As on Ga's site near the interface of pseudomorphic In0.5Ga0.5As on InP(001), 2.3 Å into the In0.5Ga0.5As from interface 1, at a site bonded to 4 As by HSE06 (remark: one site in one model; this method missed its lab check) => trap energy E_T − E_V for the +1/0 transition, with respect to the InP valence band 0.93 eV, (+1/0) charge transition level below the CBM of InP 0.39 eV
H interstitial adjacent to the In-terminated InP(001)/Al2O3 interface, 9.1 Å into the InP from interface 1, the upper cation-terminated (001) face of InP against Al2O3, bonded to 1 P at charge +1, bonded to 1 In at charge -1 by HISS (remark: one site in one model; its depth differs with its charge; the same calculation in HSE06 missed its lab check) => trap energy E_T − E_V for the +1/-1 transition, with respect to the InP valence band 1.50 eV